r2SCAN+U+rVV10 gives triclinic C22H34CoN2O20Zn [P-1] a 44 component of the elastic stiffness tensor in Voigt notation of 19.7 GPa, a 55 component of the elastic stiffness tensor in Voigt notation of 10.4 GPa, a 66 component of the elastic stiffness tensor in Voigt notation of 6.2 GPa, a 14 component of the elastic stiffness tensor in Voigt notation of -2.0 GPa, a 15 component of the elastic stiffness tensor in Voigt notation of 2.6 GPa and a 16 component of the elastic stiffness tensor in Voigt notation of 0.7 GPa.